DFT results

| compound | system | functional | remark | result |
|---|---|---|---|---|
| adsorbed MoBr4 on Mo(110) with preadsorbed C2H5 at 3.6 per nm² | in-plane cell area 1.12 nm² | rev-vdW-DF2 | this method missed its lab check on clean surfaces; an adsorbed state may be short-lived; it may split as it lands | change in adsorption energy from the clean surface (positive if weaker) 1.46 eV |
| a Si dangling bond (backed by one Ge, one O and one Si) near the interface of HfO2/SiO2 on Si0.5Ge0.5(001) strained to Si | 0.4 Å into the Si0.5Ge0.5 from interface 4, the lower (001) face of Si0.5Ge0.5 against SiO2, total charge 0, reaction: Si-H + H2O → Si-OH + H2 | HSE06 | one path at one site in one model; not checked against measurements | energy of the transition state relative to the neutral passivated site alone and H2O in the gas 1.23 eV |
| perovskite (BaZrO3)_8 cell with Bi occupying 1 and Li occupying 1 of the Ba positions | lowest-energy arrangement found, stress-free, space group P4mm, pseudocubic axes with a ≤ b ≤ c, single domain at 0 K, clamped strain | r2SCAN+rVV10 with PBEsol's Born charges and ε∞ | not checked against measurements; the cell is polar, so this may be a frozen ferroelectric's response | permittivity between fields of ±1 MV/cm (along b) 34.2; polarization induced by 1 MV/cm (along b) 2.94 μC/cm²; energy density stored at 1 MV/cm (along b) 1.47 J/cm³ |
| Mg diffusion along the coincidence interface of Cu(111) with β-Si3N4(0001) | matched at 9:1 surface cells, rotated by 0°, Si3N4 strained by -0.3% and -0.3% | r2SCAN | this method missed its lab check; an idealized interface; may depend on the cell's width | energy of the Mg interstitial or interstitialcy above the most stable state of Mg there 0.43 eV |